Crystal, Space group, System, Theory, Distance from N to Be (the 3 nearest Be) [Å], Stretching force constant between N and Be (the 3 nearest Be) [eV/Å²], Distance from N to Be (the 4th nearest Be) [Å], Stretching force constant between N and Be (the 4th nearest Be) [eV/Å²]
wurtzite BeO, "P63mc, #186", "N atom occupying an O lattice site, charge -1", r2SCAN meta-GGA, 1.59, 12.6, 1.60, 11.7